First-principles data

1. AgAlB4S8 (C2): r²SCAN net magnetic moment 0.00 μB per atom
2. Pb1 Pt1 S1 (P2$_{1}$3): GGA-PBE net magnetic moment 0.00 μB per atom